Task: estimate the RPBE//rev-vdW-DF2 result for IrO(acac)(ads) → IrO(ads) + acac(ads) on Ir(111) (acac: acetylacetonate) (remark: DFT didn't follow the whole path; the saddle is mainly another motion than the bond's breaking).
Answer: activation barrier from the adsorbed reactant 0.91 eV

Task: estimate the r²SCAN+rVV10//rev-vdW-DF2 result for the reaction CHCHCHCCH* → CHCHCCH* + CH* on Si-terminated hexagonal MoSi2(10-11) (remark: the same calculation in rev-vdW-DF2 missed its lab check).
Answer: activation barrier from the adsorbed reactant 1.41 eV

Task: estimate the r²SCAN+rVV10//rev-vdW-DF2 result for the decomposition step of surface-bound cyclic C(CH2CH3)CH2CH2CH2CH to cyclic C(CH2CH3)CH2CH2CHCH plus adsorbed H on Rh(211) (remark: the same calculation in rev-vdW-DF2 missed its lab check; the slab's lower magnetic state isn't used).
Answer: activation barrier from the adsorbed reactant 0.30 eV and energy of the transition state relative to the gas-phase reactant -2.09 eV

Q: What does rev-vdW-DF2 give for the reaction cyclo[CCH(O)CH2CHCHCH]* → cyclo[CCH(O)CHCHCHCH]* + H* on Ru(10-11) (remark: this method missed its lab check)?
A: The activation barrier from the adsorbed reactant is 0.40 eV.